DFT results

Task: estimate the PBEsol result for CsLiCdS2 (No. 119).
Answer: long-wavelength refractive index (mean over directions) 2.179 and birefringence (extraordinary less ordinary index) -0.141

Task: estimate the N12 result for MgRh5 (No. 189) (+2% (0001) biaxial strain).
Answer: density of states within about 0.2 eV of the Fermi level 1.321 states/eV per atom, energy relative to the unstrained cell 12.80 meV/atom and mean in-plane stress, positive in tension 6.952 GPa

Task: estimate the PBEsol result for C3Ge2Si (P3m1).
Answer: calculated band gap 1.35 eV

Task: estimate the PBEsol result for YPdHgGe2 (I-4m2).
Answer: volume 19.3 Å³/atom

Q: What does PBEsol give for Ti2Pt2GeSi (R3m)?
A: The elastic Debye temperature is 348.1 K.

Q: What does N12 give for RbB2NbO6 (No. 148) (at the lattice parameters of KB2NbO6)?
A: The static dielectric constant is 11.2.

Task: estimate the BEEF-vdW result for GaB2N2P (No. 156).
Answer: formation energy -0.10 eV/atom

Task: estimate the HSE06 result for Cs3RbAu2HCl (No. 6).
Answer: highest zone-centre vibration of the computed cell 444.4 cm⁻¹ and energy of mixing from Cs4Au2HCl and Rb4Au2HCl in the P2/m structure 4.558 meV/atom

Q: What does r²SCAN+SOC give for Cs2K2Mg4SbAs3 (I4mm)?
A: The hole mass (harmonic mean over directions) is 0.595 m_e and the energy of mixing from CsKMg2Sb2 and CsKMg2As2 in the P4mm structure is 13.06 meV/atom.

Task: estimate the r²SCAN+D3(BJ) result for I3BrCl4 (No. 6).
Answer: hole mass (harmonic mean over directions) 1.846 m_e, shear modulus (Hill average) 4.78 GPa, Young's modulus (Hill average) 12.25 GPa, highest zone-centre vibration of the computed cell 328.1 cm⁻¹, energy of mixing from ICl and BrCl in the Cm structure 15.06 meV/atom and Poisson's ratio (Hill average) 0.282

Task: estimate the SevenNet-0 (machine-learned potential) result for CuCd2InSe4 (Cm) (+2% biaxial strain in the (010) plane).
Answer: volume 28.2 Å³/atom

Task: estimate the PBEsol result for RhB2 (Pmmn).
Answer: formation energy -0.14 eV/atom